Computed values

The reaction Hf(NMe2)4 → Hf(NMe2)3* + NMe2* (Hf(NMe2)4 = tetrakis(dimethylamido)hafnium) at a full inhibitor layer of butanethiol (bound by BuSH → C4H9S* + ½ H2; 6.1 per nm²), less one molecule per cell, on bare W(110) (1.48 nm² cell) was studied in optB88-vdW//r2SCAN+rVV10 (remark: not checked against measurements; from a constrained structure, not a true saddle; the reference layer relaxed to a lower form), where its ΔE‡ relative to the separated reactants equals 4.56 eV, its activation barrier from the adsorbed state equals 5.43 eV and its ΔETS, inhibited minus uninhibited surface, each at its best site equals 7.52 eV.
Within r2SCAN+rVV10, the reaction [C7H5O2]* + HfCl4 → Cl* + [C7H5O2]HfCl3* at a full inhibitor layer of benzoic acid (bound by PhCOOH + OH* → C7H5O2* + H2O; 5.0 per nm²), less one molecule per cell, on amorphous HfO₂ surface bearing 6.7 OH groups per nm² (1.19 nm² cell) (remark: not checked against measurements; an unconfirmed saddle; one patch of a glass that a learned potential made) is found to have a ΔE‡ relative to the separated reactants of -0.06 eV and an activation barrier from the adsorbed state of 0.46 eV.